Calculated properties

crystal & system & functional & remark & result \\
\hline
fluorinated ($\bar{1}$11)-oriented surface of monoclinic-phase HfO$_{2}$ with fluorine at 18.3 atoms per square nanometre & one impact of a neutral 50 eV Ne atom, incident at 90° to the surface plane, undeflected path 1.14 Å from F and 1.30 Å from Hf, respectively 1.0 Å above and 0.5 Å below the highest host atom, depth positive below that atom, target temperature 0 K & r²SCAN molecular dynamics & one trajectory, not a mean & depth of the incident particle at 0.6 fs -3.50 Å; depth of the incident particle at 3.6 fs -2.85 Å; depth of the incident particle at 6.6 fs -2.20 Å; depth of the incident particle at 9.7 fs -1.56 Å; depth of the incident particle at 13.1 fs -0.94 Å; depth of the incident particle at 16.5 fs -0.34 Å \\
restructured variant of non-crystalline Si$_{3}$N$_{4}$ carrying both NH and F & one impact of a neutral 50 eV Ar atom, incident at 75° from the normal, on a line that passes 0.80 Å from H 0.7 Å above the top and 1.53 Å from N at the top, slab at 0 K, depths below the host's highest atom, negative above it & r²SCAN molecular dynamics & one trajectory, not a mean; a learned potential made the glass & depth of the incident particle at 0.8 fs -2.16 Å; depth of the incident particle at 5 fs -1.99 Å; depth of the incident particle at 9.2 fs -1.83 Å; depth of the incident particle at 13.5 fs -1.67 Å; depth of the incident particle at 18.2 fs -1.54 Å; depth of the incident particle at 22.9 fs -1.49 Å \\
clean Si(100) (p(2×2), buckled dimers) & one impact of a neutral 75 eV Ar atom, 0° off-normal, 0 K slab, initial line of flight 1.79 Å from Si in the top layer and 0.84 Å from Si at z = 1.4 Å, depth z positive into the slab from the outermost host atom & r²SCAN molecular dynamics & the slab is thin for this impact; one trajectory, not a mean & depth of the incident particle at 0.7 fs -3.32 Å; depth of the incident particle at 4.1 fs -2.67 Å; depth of the incident particle at 7.5 fs -2.02 Å; depth of the incident particle at 11 fs -1.37 Å; depth of the incident particle at 14.4 fs -0.72 Å; depth of the incident particle at 18 fs -0.08 Å \\
bare amorphous Al2O3 & one impact of a neutral 25 eV Ar atom, incident along the normal, aimed at a point 0.1 Å from the middle of the widest gap between the top atoms, on a line that passes 0.60 Å from O 1.6 Å below the top and 1.78 Å from Al 1.7 Å below the top, slab at 0 K, depths below the host's highest atom, negative above it & r²SCAN molecular dynamics & one trajectory, not a mean; a learned potential made the glass & depth of the incident particle at 45.1 fs 1.38 Å; depth of the incident particle at 86.9 fs 1.66 Å; depth of the incident particle at 137.7 fs 0.73 Å; depth of the incident particle at 173.8 fs -0.48 Å; depth of the incident particle at 189.9 fs -1.10 Å; depth of the incident particle at 221.6 fs -2.32 Å \\
clean Ge(100) (p(2×2), buckled dimers) & one impact of a neutral 15 eV Ar atom, 0° incidence, aimed 0.1 Å from the midpoint of the widest opening between the uppermost atoms, line of flight 1.88 Å from a Ge atom lying 1.6 Å beneath the top and 0.26 Å from another Ge atom lying 3.0 Å beneath the top, T$_{slab}$ = 0 K, depths below the topmost host atom (negative above) & r²SCAN molecular dynamics & one trajectory, not a mean & depth of the incident particle at 49.8 fs 1.30 Å; depth of the incident particle at 67.3 fs 1.25 Å; depth of the incident particle at 106.3 fs 0.19 Å; depth of the incident particle at 124.3 fs -0.37 Å; depth of the incident particle at 142.3 fs -0.94 Å; depth of the incident particle at 178.3 fs -2.10 Å \\
single-silanol α-cristobalite SiO$_{2}$(101) (4.9 nm⁻²) dosed with 2.5 nm⁻² HCl & one impact of a neutral 50 eV Ar atom, incident along the normal, on a line that passes 1.64 Å from O 0.3 Å below the top and 1.97 Å from H at the top, slab at 0 K, depths below the host's highest atom, negative above it & r²SCAN molecular dynamics & one trajectory, not a mean & depth of the incident particle at 437.8 fs 3.82 Å \\
bare Ru(0001) surface & one impact of a neutral 50 eV Ar atom, normal impact, aim point at in-plane distances of 1.49 and 1.54 Å from two outermost-layer Ru atoms, sample at 0 K, depths referenced to the topmost host atom, negative outward & r²SCAN molecular dynamics & one trajectory, not a mean & depth of the incident particle at 29 fs 0.04 Å; depth of the incident particle at 86 fs 1.57 Å; depth of the incident particle at 155.6 fs -0.41 Å; depth of the incident particle at 220.6 fs -3.03 Å; depth of the incident particle at 261.3 fs -4.97 Å \\
bare W(110) surface & one impact of a neutral 25 eV Ne atom, normally incident on a substrate at 0 K, aimed 0.1 Å off the outermost tungsten atom, along a line 0.10 Å from top-layer tungsten and 1.48 Å from tungsten 2.1 Å beneath the top, depths from the outermost substrate atom, negative on the vacuum side & r²SCAN molecular dynamics & one trajectory, not a mean & depth of the incident particle at 27.3 fs -2.05 Å; depth of the incident particle at 32.4 fs -2.69 Å; depth of the incident particle at 37.4 fs -3.34 Å \\